DFT results

Formula, Space group, Case, Theory, Remark, Formation energy [eV]
cubic Sr3Ta4O12, Im-3, "neutral vacancy on the strontium sublattice (V_Sr), 38-atom simulation cell, with respect to the elemental phases", DFT (r2SCAN), -, 2.47
rhombohedral AgSnBi, R-3m, "neutral silver self-interstitial (Ag_i), 24-atom simulation cell, with respect to the elemental phases", DFT-PBEsol, -, 0.02
monoclinic LiH3NI, P21, "neutral argon in an interstitial position (Ar_i), 48-atom simulation cell, with respect to the elemental phases", DFT (LDA), doubtful: it includes the strain energy of another functional's geometry, 0.53
orthorhombic Ba2Pt3PdGa4, C222, "neutral platinum-on-gallium antisite defect (Pt_Ga) (site 2 of 3), 30-atom simulation cell, with respect to the elemental phases", hybrid DFT (HSE06), doubtful: it includes the strain energy of another functional's geometry, 0.53
tetragonal Al2S2Se, I41md, "neutral vacancy on the sulfur sublattice (V_S), 40-atom simulation cell, with respect to the elemental phases", DFT (r2SCAN), -, 3.90
monoclinic Y6GaTe5, C2/m, "neutral vacancy on the yttrium sublattice (V_Y) (site 1 of 2), 36-atom simulation cell, with respect to the elemental phases", r²SCAN+SOC, doubtful: it includes the strain energy of another functional's geometry, 1.52
orthorhombic Sr4PdZn3, Pmm2, "neutral vacancy on the zinc sublattice (V_Zn) (site 1 of 3), 32-atom simulation cell, with respect to the elemental phases", MACE-MPA-0 (machine-learned potential), -, 0.72
tetragonal Y2NiAl8, P4/mmm, "neutral vacancy on the yttrium sublattice (V_Y), 33-atom simulation cell, with respect to the elemental phases", DFT (r2SCAN), -, 2.67
hexagonal Pd2Ag7, P-62m, "neutral vacancy on the palladium sublattice (V_Pd), 27-atom cell, Ag-rich growth conditions", mBEEF, doubtful: it includes the strain energy of another functional's geometry, 0.52
trigonal Ba3ScHf2O9, P-3m1, "neutral nitrogen in an interstitial position (N_i), 30-atom simulation cell, with respect to the elemental phases", DFT-PBEsol, "doubtful: a missing or small moment may come from starting with too little spin, or none", 1.51
Cu2In3, P-3m1, "neutral Cu vacancy, 30-atom cell, In-rich", hybrid DFT (HSE06), doubtful: it includes the strain energy of another functional's geometry, -0.16
MgYPt6, P4/mmm, "neutral Pt-on-Mg antisite, 32-atom cell, from the pure elements", PET-OMat-S (machine-learned potential), -, 2.48
Pd4Ni, R-3m, "neutral Ni-on-Pd antisite (next to 3 Ni and 9 Pd), 35-atom cell, Pd-rich", DFT-PBEsol, -, -0.01
tetragonal Y2SiS, I41/amd, "neutral vacancy on the yttrium sublattice (V_Y), 32-atom simulation cell, with respect to the elemental phases", PET-OMAD-S (machine-learned potential), -, 4.96
monoclinic SnSi3C, C2/m, "neutral vacancy on the silicon sublattice (V_Si) (next to 1 C), 30-atom simulation cell, with respect to the elemental phases", vdW-DF3-opt2, doubtful: it includes the strain energy of another functional's geometry, -1.59
TiNbC, R-3m, "neutral Ti-on-Nb antisite, 24-atom cell, from the pure elements", DFT (r2SCAN), -, -0.25
Cs2LaLuS4, P-3m1, "neutral O interstitial, 32-atom cell, from the pure elements", DFT (LDA), doubtful: it includes the strain energy of another functional's geometry, -1.63
orthorhombic La5Ru2Zn, Fmmm, "neutral nitrogen in an interstitial position (N_i), 32-atom simulation cell, with respect to the elemental phases", DFT (r2SCAN), -, -1.71
Cu3Au-type MgPt3, -, "neutral vacancy on the magnesium sublattice (V_Mg), 32-atom cell, Pt-rich growth conditions", hybrid DFT (HSE06), doubtful: it includes the strain energy of another functional's geometry, 0.91
MgLa2CBi, P4/mmm, "neutral C-on-Bi antisite, 40-atom cell, from the pure elements", DFT-PBEsol, doubtful, 4.84
ZrTa2NbN4, P-6m2, "neutral N vacancy (next to 3 Nb and 3 Ta), 32-atom cell, from the pure elements", r²SCAN+D3(BJ)-ATM, -, 3.43
tetragonal ordered CdSn0.5Ge0.5As2, I-4, "neutral vacancy on the cadmium sublattice (V_Cd) (site 2 of 2), 32-atom simulation cell, with respect to the elemental phases", r²SCAN+D3(BJ), doubtful: it includes the strain energy of another functional's geometry, 2.41
tetragonal HfTiSb, P4/nmm, "neutral hafnium-on-antimony antisite defect (Hf_Sb), 24-atom simulation cell, with respect to the elemental phases", MACE-MPA-0 (machine-learned potential), -, 2.82
trigonal Ti3TaAl2N2, P3m1, "neutral vacancy on the aluminum sublattice (V_Al) (next to 6 Al and 6 Ti), 32-atom simulation cell, with respect to the elemental phases", DFT (r2SCAN), -, 3.42
Cd3Zn3STe5, P1, "neutral Cd vacancy (site 1 of 3), 24-atom cell, from the pure elements", rev-vdW-DF2, doubtful: it includes the strain energy of another functional's geometry, 2.05
monoclinic ordered Ga0.625Al0.375As0.5Sb0.5, Cm, "neutral vacancy on the arsenic sublattice (V_As) (site 2 of 4), 32-atom simulation cell, with respect to the elemental phases", SG4, doubtful: it includes the strain energy of another functional's geometry, 2.79
hexagonal LaAl3Ge2, P63/mmc, "neutral hydrogen in an interstitial position (H_i), 48-atom simulation cell, with respect to the elemental phases", r²SCAN+rVV10, doubtful: it includes the strain energy of another functional's geometry, -0.04
orthorhombic WSeTe, Pmmn, "neutral vacancy on the tellurium sublattice (V_Te), 24-atom simulation cell, with respect to the elemental phases", vdW-DF3-opt2, doubtful: it includes the strain energy of another functional's geometry, 2.71
rhombohedral Al7P3As4, R3m, "neutral vacancy on the aluminum sublattice (V_Al) (site 1 of 7), 56-atom simulation cell, with respect to the elemental phases", PET-OMat-S (machine-learned potential), -, 3.88
tetragonal TaCo2Al5, I4/mmm, "neutral vacancy on the cobalt sublattice (V_Co), 40-atom simulation cell, with respect to the elemental phases", SevenNet-0 (machine-learned potential), -, 1.09
InGa6AlP8, P1, "neutral Al-on-Ga antisite (site 5 of 6), 32-atom cell, from the pure elements", DFT-PBEsol, -, -0.07
hexagonal Nb3CN2, P-6m2, "neutral vacancy on the niobium sublattice (V_Nb) (site 3 of 3), 48-atom simulation cell, with respect to the elemental phases", TM, doubtful: it includes the strain energy of another functional's geometry, 4.53